Computed values

Formula  Space group  Theory  ER of the wire-grid polarizer (WGP) at 248 nm [dB]  TM transmittance of the wire-grid polarizer at 248 nm [%]
zircon-type ScVO4  I41/amd  Meep, on r²SCAN+U with the gap of HSE06  7.2  73